[RPBE//rev-vdW-DF2] elementary step SiH3I* + * → SiH3* + I* on tetragonal WSi2(112) with Si termination (remark: the reactant is unbound in this method, so this means little): ETS − EIS, with the adsorbed reactant as initial state = 0.22 eV
[RPBE//r2SCAN+rVV10] otherwise H-covered Si(001)-2×1 with rebonded SB steps, reaction SiH3Cl(g) → SiH3* + Cl* (dissociative adsorption) at the two atoms of the upper terrace's last dimer (bare Si and bare Si), 4.73 nm² cell (remark: r2SCAN+rVV10 missed its lab check on barriers): energy barrier measured from the adsorbed state = 0.15 eV, saddle-point energy relative to the separated reactants = 0.24 eV, reverse barrier = 2.04 eV, max(Ej − Ei) over all states i and later states j of the reaction path = 0.24 eV